Computed values

r2SCAN gives Pt2GaB2 in P-3m1 an E_f of -0.2 eV/atom.
HSE06 predicts that Al5N6 in Imm2 has a calculated smallest valence-to-conduction band separation at the same k-point of 1.65 eV.
r2SCAN+rVV10 gives Te2S in P3m1 a net magnetization of 0.0 μB per atom.
r2SCAN predicts that AgGe4As3 in P-43m has a V/N of 25 A^3/atom.
r2SCAN predicts that Sc6Hf2H15 in Imm2 has a net magnetization of 0.0 μB per atom.
r2SCAN+rVV10 gives SnS3 in P21/m an E_f of -0.4 eV/atom.
PBEsol+DMFT at 600 K with a fixed double counting predicts that Co2Te3 in C2/m (double counting: fixed, bands: pbesol, kelvin: 600) has a relative DMFT spectral weight of the magnetic ions at the poorer gap edge (taken as 0 for no gap or a gap set by a wide band) of 0.00 %.
HSE06 predicts that ordered In0.5Al0.5Te0.5Se0.5 in R3m has a calculated smallest valence-to-conduction band separation at the same k-point of 0.97 eV.